Calculated properties

bare Si(100) slab with p(2×2) buckled dimer rows, etch step CHF3(g) → CHF2 (on 1 Si) + F (on 1 Si) (CHF3 breaking its C-F bond), 1.18 nm² surface cell by rev-vdW-DF2//r2SCAN+rVV10 (remark: not checked against measurements) => adsorption energy before reaction (negative if bound) -0.23 eV, energy of the product relative to the separated reactants -2.50 eV